formula, case, functional, remark, yttrium segregation energy with respect to the slab center (negative values favor segregation) [eV per Y]
"slab model of the antipolar orthorhombic Pbca HfO2 (001) surface (free-standing, 6 cation layers)", "indexed to lattice parameters 10.0, 5.2 and 5.0 Å, clean slab, each 52 Å² surface cell containing 1 O vacancy and 2 Y on second-cation-layer Hf sites", LDA on r2SCAN+rVV10 geometries, the same calculation in r2SCAN+rVV10 missed its lab check; includes a lasting rearrangement of the host; includes a move of the O vacancy to the surface; includes a rearrangement of a face with the dopants in the middle, -0.288
6-cation-layer rutile (P42/mnm) TiO2(110) slab in vacuum, "bare 2×1 supercell of 38 Å² with 1 Y substituting for Ti and 1 interstitial H, dopants in cation layer 2 from the surface", one-shot HSE06 on r2SCAN+rVV10 orbitals and geometries, the same calculation in r2SCAN+rVV10 missed its lab check, -0.192
"free-standing La2O3 (0001) thin film of 6 cation layers (hexagonal, P-3m1)", "1 yttrium in place of lanthanum per 53 Å² cell, outermost cation layer, clean surfaces, 2×2, Miller indices from a 3.9×3.9×6.1 Å cell", r2SCAN on r2SCAN+rVV10 geometries, the same calculation in r2SCAN+rVV10 missed its lab check, 0.286
"slab model of the tetragonal ZrO2 (101) surface (P42/nmc, free-standing, 6 cation layers)", "indexed to 3.6 Å × 3.6 Å × 5.2 Å, uncovered surfaces, 1 Y for Zr and 1 H_i per 45 Å² of cell area, dopants in the subsurface cation layer", PBEsol on r2SCAN+rVV10 geometries, the same calculation in r2SCAN+rVV10 missed its lab check; the doped film is only metastable with the dopants in the middle, -0.366
free-standing (111) slab of polar orthorhombic (Pca21) Hf0.5Zr0.5O2 with 6 cation layers, "polar axis c, Hf and Zr in alternate planes, with 1 × (OH⁻ added on the positive face and H⁺ added on the negative face), doped with 2 Y for Hf and 1 O vacancy per 45 Å² cell, dopants in the outermost cation layer at the polarization's negative face", r2SCAN+rVV10, this method missed its lab check; includes a lasting rearrangement of the host; the doped film is only metastable with the dopants in the middle, -0.857